Computed values

[r2SCAN] VCoIr (P63/mmc): bulk modulus = 263 GPa
[r2SCAN+rVV10] CuHgInTe3 (Cm, monoclinic): bulk modulus = 48 GPa
[r2SCAN] NbVW6 (P4/mmm, tetragonal): bulk modulus = 286 GPa
[r2SCAN] FeB-type YPt (Pnma): bulk modulus = 111 GPa
[r2SCAN] Ti5NbC6 (C2/m, monoclinic): bulk modulus = 272 GPa
[r2SCAN+rVV10] La3YSb2 (Immm): bulk modulus = 56 GPa
[r2SCAN] CaPd4In6 (I-42m, tetragonal): bulk modulus = 86 GPa
[r2SCAN] Zr3Ru3Ge2Si (P-62m, hexagonal): bulk modulus = 195 GPa
[r2SCAN+U] Ba2FeInO5 (Imma, orthorhombic): bulk modulus = 108 GPa
[r2SCAN+rVV10] Y2IrTe (R-3m, rhombohedral): bulk modulus = 78 GPa
[r2SCAN] CoPt9In2 (P4/mmm): bulk modulus = 226 GPa
[r2SCAN] Ho2CuGe4O12 (P-1): bulk modulus = 103 GPa
[r2SCAN] LaOs4As12 (Im-3, cubic): bulk modulus = 145 GPa
[r2SCAN] Ca2Mg5As3N2 (I4/mmm, tetragonal): bulk modulus = 76 GPa
[r2SCAN] Ba6Mg23 (Fm-3m, cubic): bulk modulus = 26 GPa
[r2SCAN] La3Y2Sn3 (P6_3/mcm, hexagonal): bulk modulus = 52 GPa
[r2SCAN+rVV10] LaAuS2 (Pc): bulk modulus = 37 GPa
[r2SCAN] Cu2NbAl (P4/mmm, tetragonal): bulk modulus = 160 GPa
[r2SCAN] CuGa4 (Cmmm, orthorhombic): bulk modulus = 78 GPa
[r2SCAN] Fe2Rh4ZnAl (P4/mmm, tetragonal): bulk modulus = 216 GPa
[r2SCAN] Ba2RhNbO6 (Fm-3m, cubic): bulk modulus = 176 GPa
[r2SCAN] Sc6C2S (P-31m, trigonal): bulk modulus = 79 GPa
[r2SCAN+rVV10] C18H6Mg3O12 (R-3): bulk modulus = 76 GPa
[r2SCAN] Nb2IrSi2 (C2/m, monoclinic): bulk modulus = 225 GPa
[r2SCAN] Ba3SrAg4 (Pmm2, orthorhombic): bulk modulus = 24 GPa
[r2SCAN] ZnGa6Sn (P-1, triclinic): bulk modulus = 59 GPa
[r2SCAN+rVV10] Sr3CaY3Se8 (R-3m, rhombohedral): bulk modulus = 55 GPa
[r2SCAN] Zr4AsN2S (P-6m2, hexagonal): bulk modulus = 178 GPa
[r2SCAN+U] K2Mn3(HPO3)4 (R-3m, rhombohedral): bulk modulus = 72 GPa
[r2SCAN] AlAsTe (P2_13, cubic): bulk modulus = 68 GPa
[r2SCAN] Y2NiIr (P2_1/m, monoclinic): bulk modulus = 95 GPa
[r2SCAN] Ta2CAs (P6_3/mmc, hexagonal): bulk modulus = 232 GPa